Simulation summary

N on Si's site near the interface of pseudomorphic Si0.75Ge0.25 on Si(001), depth in Si0.75Ge0.25 = 0.3 Å, relative to interface 1 by HSE06 hybrid DFT (remark: one site in one model; shallow levels aren't counted) → preferred charge state in the p-type limit (Fermi level at the Si0.75Ge0.25 VBM) 1 e, charge state with the lowest formation energy for EF at the CBM of Si0.75Ge0.25 -1 e
Si vacancy with added H near the interface of SiO2 on Si0.75Ge0.25(001) strained to Si, depth in Si0.75Ge0.25 = 3.5 Å, relative to interface 1 by HSE06 hybrid DFT (remark: one site in one model; shallow levels aren't counted; a nearby site is lower; the defect moves or rebonds away from this site) → preferred charge state in the p-type limit (Fermi level at the Si0.75Ge0.25 VBM) 0.00 e, charge state with the lowest formation energy for EF at the CBM of Si0.75Ge0.25 -1 e
Si vacancy near the interface in a HfO2/SiO2/Si0.75Ge0.25(001) stack, Si0.75Ge0.25 strained to Si, 4.5 Å deep in Si0.75Ge0.25, measured from interface 4 (lower (001) face of Si0.75Ge0.25 against SiO2), 1 Ge + 3 Si neighbours by TASK (remark: one site in one model; shallow levels aren't counted; includes a wider rearrangement of the stack) → preferred charge state in the p-type limit (Fermi level at the Si0.75Ge0.25 VBM) 0.00 e, charge state with the lowest formation energy for EF at the CBM of Si0.75Ge0.25 -2 e